[r2SCAN+rVV10, with independent particles] joséite-A (Bi4TeS2): extinction coefficient κ of the film at a wavelength of 193 nm = 1.51, n (film, λ = 193 nm) = 0.94